Computed values

| crystal | case | functional | remark | ΔE_seg of the lowest-energy segregation site vs. the most stable bulk Ru site (negative = favourable) [eV] |
|---|---|---|---|---|
| B at the (11-23)[1-100] symmetric tilt grain boundary in hcp Ru | 1.21 solute atoms per nm² | r2SCAN | this method missed its lab check | -2.09 |